Computed values

Crystal  Symmetry  System  Theory  Remark  ΔE<sub>sub</sub> [eV]
TiTaSi<sub>4</sub>  C2  Al<sub>Si</sub> (site 1 of 4), site fraction 1/20  PW91  doubtful: it includes the strain energy of another functional's geometry  -0.37
CdZn<sub>3</sub>Se<sub>4</sub>  P-43m  In<sub>Cd</sub>, site fraction 1/4  RPBE  doubtful: it includes the strain energy of another functional's geometry  0.96
LiRh2As  Fm-3m  Co substituting for Rh, 1 in 16  PBEsol  -  0.66
PtGe<sub>2</sub>  Pnnm  As<sub>Ge</sub>, site fraction 1/16  PBEsol  -  -0.08
Hf3Se5S  -  Te substituting for S in a sheet, 1 in 4  optB88-vdW  -  1.51
NbWS<sub>3</sub>Se  P1  Te<sub>Se</sub> (next to 2 Nb and 1 W), site fraction 1/4  r²SCAN+D3(BJ)  -  0.92
NbW2CN2  P-6m2  Bi substituting for W, under -2.4% of biaxial strain in the (0001) plane (on the ordered crystal's own axes), 1 in 8  PBE  doubtful: it includes the strain energy of another functional's geometry  7.90
WTe<sub>2</sub>  -  Sc<sub>W</sub> in a sheet, site fraction 1/12  LDA  -  -0.80
PdNiGeSi  Pmn2<sub>1</sub>  As<sub>Si</sub>, site fraction 1/8  PBE  -  0.64
cubic Mg<sub>2</sub>Ge  -  Cu<sub>Mg</sub>, site fraction 1/32  r2SCAN  doubtful  1.30
CuTi<sub>2</sub>S<sub>4</sub>  I4<sub>1</sub>/amd  Zr<sub>Ti</sub>, site fraction 1/8  MACE-MPA-0 (machine-learned potential)  -  -0.50
Ga2MoO6  P42/mnm  Si substituting for Ga, 1 in 8  PBE  -  -2.31
Ge2SiN4  Cc  In substituting for Ge (site 1 of 2), 1 in 8  PBE  doubtful  1.99
K2NiF4-type Ba<sub>2</sub>ZrO<sub>4</sub>  -  Sb<sub>Zr</sub>, site fraction 1/5  MACE-MPA-0 (machine-learned potential)  -  5.59
Ba2LaSbO6  R-3  Zn substituting for La, 1 in 4  SevenNet-l3i5 (machine-learned potential)  -  6.83
TaNbC<sub>2</sub>  Pmma  Sn<sub>Nb</sub>, site fraction 1/8  r²SCAN+SOC  doubtful: it includes the strain energy of another functional's geometry  5.88
TaMoS<sub>2</sub>Se<sub>2</sub>  P-6m2  Bi<sub>Ta</sub>, site fraction 1/4  r²SCAN+rVV10  doubtful: it includes the strain energy of another functional's geometry  4.88
Ag<sub>3</sub>AsSe<sub>4</sub>  I-42m  Hg<sub>Ag</sub> (site 1 of 2), site fraction 1/12  PBE  doubtful: it includes the strain energy of another functional's geometry  -0.11
BaTiO3  Amm2  Zr substituting for Ti, under +0.5% of biaxial strain in the (001) plane, 1 in 6  PBE  doubtful  -0.86
schafarzikite-type ZnSb<sub>2</sub>O<sub>4</sub>  -  Cd<sub>Zn</sub>, site fraction 1/4  r²SCAN+rVV10  -  0.95
Na<sub>6</sub>ZnSe<sub>4</sub>  P6<sub>3</sub>mc  S<sub>Se</sub> (7-fold site), site fraction 1/16  PBEsol  -  -0.13
Zr<sub>2</sub>TaC<sub>2</sub>N  I4/mmm  Ti<sub>Zr</sub>, site fraction 1/10  PET-OMat-S (machine-learned potential)  -  0.16
Hg<sub>2</sub>Zn<sub>3</sub>S<sub>5</sub>  Cm  P<sub>S</sub> (site 2 of 5), site fraction 1/15  PET-OMAD-S+D3(BJ) (machine-learned potential)  -  2.35
In2S3  P61  Ga substituting for In (5-fold site), 1 in 12  PET-OMat-S (machine-learned potential)  -  0.04
Cd4Se3S  P-43m  Al substituting for Cd, 1 in 16  PBEsol  doubtful  -0.05
AlGa<sub>3</sub>Sb<sub>4</sub>  P-43m  Ge<sub>Ga</sub>, site fraction 1/12  PBE  doubtful  0.94
Zr<sub>3</sub>Ge<sub>3</sub>N<sub>8</sub>  R3  Sc<sub>Zr</sub>, site fraction 1/6  PET-OMat-S (machine-learned potential)  -  1.15
Al<sub>4</sub>PAs<sub>2</sub>Sb  P-42m  N<sub>P</sub>, site fraction 1/8  PBE+D3(BJ)  doubtful: it includes the strain energy of another functional's geometry  0.14
Cd4S3Te  P3m1  As substituting for S (site 2 of 3), 1 in 12  PET-OMat-S (machine-learned potential)  -  1.59
MoRu  P-6m2  Fe<sub>Ru</sub>, site fraction 1/18  PET-OMat-S (machine-learned potential)  -  0.43
ScAl<sub>3</sub>C<sub>3</sub>  P6<sub>3</sub>/mmc  Sn<sub>Al</sub> (4-fold site), site fraction 1/24  PBE  doubtful  2.42
HfZrS<sub>4</sub>  P-3m1  As<sub>S</sub> (next to 3 Hf), (0001)-oriented, in-plane biaxial strain of +1.5%, 1 of 16 sites doped  PBE+D3(BJ)  -  2.86